Task: estimate the r2SCAN+rVV10 result for a Cl atom (bonded to Zr; one of 4 alike) of intact adsorbed ZrCl4 on α-quartz SiO2(0001) with a geminal silanol surface concentration of 9.7 × 10¹⁴ cm⁻² (0.70 nm⁻² coverage).
Answer: bonded Cl–Zr distance 2.33 angstrom and height along the surface normal, measured from the adsorbate-free slab's topmost heavy atom 3.6 angstrom